DFT results

compound & space group & case & functional & remark & result \\
\hline
K2Na2PoSe & P4/nmm & - & PBEsol & - & theoretical bandgap energy 1.28 eV \\
Ag3InSn3Bi & Pmm2 & at 4.5 GPa & PBEsol & - & density 9.608 g/cm³; mean nearest-neighbor separation 2.953 Å; Ag-site bond distance averaged over the first neighbor shell 2.995 Å \\
tetragonal Hf₂RuPdBi₂ & I4̄2d & - & HSE06 & doubtful: two programs disagree under PBEsol & theoretical smallest direct gap 0.690 eV \\
triclinic PdS₆Br₂ & P1̄ & uniaxial strain ∥ [001]: +0.5% & r2SCAN+rVV10 & - & electron effective mass m* 1.23 m₀ \\
orthorhombic Fe₃Ga₂Si₄ & Cmcm & - & r²SCAN & - & density of states N(E) averaged over approximately E_F ± 0.4 eV 0.312 states/eV per atom \\
C10H8BrN3O2 & P21/m & +1% biaxial strain in the (001) plane & r2SCAN+D3(BJ) & doubtful: the k-points may have missed a band edge, or a crossing of bands & harmonic mean of the directional hole effective masses 4.927 m₀ \\
LaIrGa2 & Cmcm & - & optB88-vdW & - & density of states N(E) averaged over approximately E_F ± 0.2 eV 0.649 states/eV per atom \\
monoclinic InSeS & P2₁/c & - & r²SCAN & - & electron effective mass m* 0.47 m₀ \\
orthorhombic RaSr₂RhO₅ & Immm & - & OFR2 & doubtful: the average over energy may be far from the value at the Fermi level itself, and can even change the other way & density of states N(E) averaged over approximately E_F ± 0.2 eV 0.511 states/eV per atom \\
orthorhombic Cd₄SnSe₂Te₃ & Imm2 & - & r²SCAN & - & density 6.880 g/cm³; mean nearest-neighbor separation 2.940 Å; unit cell dimension a 4.237 Å; cell length b 5.977 Å; unit-cell parameter c 21.14 Å; mean Cd-site bond distance (CN = 6) 2.990 Å \\
Mg2Cd2ZnTe5 & R3m & - & SCAN+rVV10 & doubtful: it includes the strain energy of another functional's geometry & formation enthalpy -0.48 eV per atom \\
hexagonal GdTiO₃ & P6₃/mmc & - & PBEsol & - & density of states N(E) averaged over approximately E_F ± 0.2 eV 0.747 states/eV per atom; DOS spin polarization near E_F -60.36 %; highest spin moment of any atom 6.714 Bohr magnetons \\